cubic Pd₃In (Pm3̄m), (110) plane strained biaxially by +3.6% by WC → calculated band gap 0.00 eV
tetragonal Sb₂InSn (P4/mmm), (001) plane strained biaxially by -2% by HSE06 → calculated band gap 0.00 eV